First-principles data

Calculations on the calcium gallium oxide Ca₃Ga₂O₆ [I4/mmm] with MACE-MPA-0 (machine-learned potential) yield a bulk modulus of 125 GPa.
Calculations on the Cu-Pb compound Cu₅Pb [C2/m] with PET-MAD-S 1.6 (machine-learned potential) yield a volume per atom of 14 Å³/atom.
With HSE06 hybrid DFT, we obtain for a sheet of SnGeO4 a calculated direct band gap of 4.864 eV.
Calculations on the Pt-In compound Pt₂In₃ [P-3m1] with HSE06 hybrid DFT yield a bulk modulus of 127 GPa.
Calculations on the V-Cr-Ir compound V₂CrIr₉ [P4/mmm] with SevenNet-0 (machine-learned potential) yield a single-crystal elastic constant C44 of 115.1 GPa, a Hill-averaged Poisson ratio of 0.372, a polycrystalline longitudinal sound velocity of 4.752 km/s, a polycrystalline transverse sound velocity of 2.147 km/s and a Debye temperature Θ_D from the average sound velocity of 298.3 K.
Calculations on the barium gallium niobium oxide Ba₂GaNbO₆ [P4/mmm] (-2.4% uniaxial strain along [100], other dimensions held) with r²SCAN+D3(BJ)-ATM yield a calculated energy gap of 1.0 eV.
Calculations on Ir2NiCuAl6 [Amm2] (at 5 GPa) with r2SCAN meta-GGA yield a calculated energy gap of 0.0 eV.
With OFR2, we obtain for the Hf-Zr-Rh compound HfZr₂Rh₃ [Immm] (-1% biaxial strain in the (001) plane) a volume per atom of 17 Å³/atom.